First-principles data

crystal & symmetry & system & theory & remark & result \\
\hline
ligand redistribution SiCl(CH$_{2}$CH$_{3}$)(CH$_{3}$)$_{2}$(g) + Zn(C$_{2}$H$_{5}$)$_{2}$(g) → SiCl(CH$_{2}$CH$_{3}$)$_{2}$(CH$_{3}$)(g) + Zn(C$_{2}$H$_{5}$)(CH$_{3}$)(g) & - & - & ωB97M-V//ωB97X-D3(BJ) & not checked against measurements & molar reaction enthalpy Δ$_{r}$H at T = 298 K -11.2 kJ/mol; molar Gibbs energy change on reaction at 100 °C and a pressure of 1 bar -11.0 kJ/mol; molar Gibbs energy change on reaction at 200 °C and a pressure of 1 bar -10.7 kJ/mol; molar Gibbs energy change on reaction at 300 °C and a pressure of 1 bar -10.4 kJ/mol; molar Gibbs energy change on reaction at 400 °C and a pressure of 1 bar -10.0 kJ/mol \\
gaseous SiFCl2 & - & name: dichlorofluorosilyl radical & G0W0@ωB97X-D3(BJ)//ωB97X-D3(BJ) & not checked against measurements & ionisation energy of occupied level 7, counted from the highest, degenerate levels grouped 14.3 eV; ionisation energy of occupied level 8, counted from the highest, degenerate levels grouped 14.6 eV; ionisation energy of occupied level 9, counted from the highest, degenerate levels grouped 16.1 eV; ionisation energy of occupied level 10, counted from the highest, degenerate levels grouped 16.6 eV; ionisation energy of occupied level 11, counted from the highest, degenerate levels grouped 16.8 eV; ionisation energy of occupied level 12, counted from the highest, degenerate levels grouped 19.2 eV \\
water attack facilitated by NH₃(aq) on the SiN_x model cluster Si(OH)₃-NHSi(OH)₃ with rupture of the Si–N bond & - & 1 M etchant, 3 more waters treated explicitly, associative channel & r²SCAN-D4/SMD//B3LYP-D4 & this method missed its lab check; ωB97M-V's Si-N barriers are far below those from measured etch rates & ΔG‡ at 25 °C (maximum rise in G from the reactants or any prior minimum) 47.4 kJ/mol; common logarithm of the transition-state theory (TST) rate per bond per second in 1 molar etchant at 25 °C 4.5 \\
cobalt disilicide & #225 & Ag randomly substituted for Co, c = 2.9/100 per lattice site, or 9% relative to Co sites only & PBEsol & - & g(E$_{F}$), electronic density of states per atom at the Fermi level 0.28 states/(eV atom) \\
HfB2 & P6/mmm & dissolved Mo, rich limits set by the pure elements or spontaneous vacancies, ignoring other compounds & RPBE on r²SCAN geometries & the same calculation in r2SCAN missed its lab check; may not be converged with the cell's size; this route is in doubt & equilibrium E$_{a}$ for Hf-vacancy-assisted diffusion from the ground-state site, Hf-rich 10.17 eV; activation energy for Hf-vacancy-mediated diffusion at equilibrium under B-rich conditions, referenced to the most stable site 7.23 eV \\
Cl-doped wurtzite CdS (P6₃mc) with 6.25% of the S sites replaced by Cl (1.2×10²¹ cm⁻³) & - & ordered neutral dopants, r2SCAN+rVV10 lattice parameters of the pristine host, spin-orbit coupling neglected & HSE06 on r²SCAN geometries & this method missed its lab check & calculated Δ(E$_{C}$ − E$_{V}$) of the pristine host with the same density n of jellium-compensated electrons -0.145 eV; blue shift of the absorption edge of the undoped host at the same electron concentration in jellium 1.536 eV; optical mass m$_{opt}$ with the donors replaced by host atoms and jellium at the same free-electron count 0.469 m_e; bare plasma energy of the jellium-doped host at the same electron density 1.92 eV \\
nitrogen vacancy near the HfO$_{2}$/GaN(0001) interface & - & 0.9 Å into the GaN from interface 2, the N face, (000-1), of GaN against HfO2, total charge +2, reaction: H in the N vacancy → the vacancy + H on a nearby anion & HISS + transition-state theory with a kT/h prefactor & one path at one site in one model; the products have a lower arrangement; not checked against measurements & log10(k$_{rev}$/s⁻¹) with zero-point energy correction at 125 °C -0.5; log10(k$_{rev}$/s⁻¹) with zero-point energy correction at 400 °C 5.2 \\
gallium(III) arsenide & - & beryllium atom occupying a gallium lattice site complexed with a vacant gallium site, total magnetic moment 3 μB for q = -1 and 2 μB for q = -2, metastable configuration at q = -1 & HSE06 & the spin is unsure; the pair isn't bound at some charges; such energies were too low in their lab check & vertical optical emission energy, conduction band to defect, charge -1 before capture 0.79 eV; vertical electron photoionization energy of the defect in charge state -2 1.14 eV; vertical emission energy for radiative capture of a hole by the defect in charge state -2 0.21 eV; E$_{opt}$ (vertical), hole photoionization to the valence band from charge -1 0.55 eV \\
reaction Ni(CH2CHCH2)Cp(g) + 5/2 SiH2Cl2(g) → NiSi2(s) + CpH(g) + 1/2 SiCl2(g) + 3/2 C2H2(g) + H2(g) + 4 HCl(g) & - & - & CCSD(T) with measured sublimation enthalpies and rev-vdW-DF2's formation energy of the solid & - & ΔH$_{rxn}$(298 K) 5.20 eV \\
the reaction CH3CHCH2* → CH3CCH2* + H* on Al/Cu-terminated η2-CuAl(001) (axes b < c < a) & - & - & RPBE//rev-vdW-DF2 & - & forward barrier E$_{a}$,fwd, referenced to the adsorbed reactant 1.29 eV; TS energy vs. gas-phase reactant 0.72 eV \\
Mn dopant at the coincidence-matched Ru(0001)–Ti(0001) heterointerface & - & Γ = 1/1.01 atoms/nm², 16:13 interface supercell, twisted by 13.9°, Ti lattice strained 2.2% and 2.2% & r2SCAN & this method missed its lab check; an idealized interface, with no sites tried inside the Ti; the conductor would break within itself first & change in Griffith work of interfacial separation per solute atom (Rice-Wang, negative if embrittling), solute on the ruthenium fracture surface -0.53 eV; change in ideal work of separation per area, solute remaining on the Ru surface -0.08 J/m² \\
rutile SnO2 & P42/mnm & Mn on Sn's site, charge -1, spin 2, about C2h symmetry, nucleus: Sn with 6 O at 2.06 to 2.10 Å, 3.66 Å from the atom with the most spin, mean of 2 alike & PBEsol on HSE06 geometries & the isotropic part lacks core polarization & a$_{iso}$(¹¹⁹Sn) -44.1 MHz; anisotropic part (A∥ − a)/2 of the ¹¹⁹Sn hyperfine interaction -0.88 MHz \\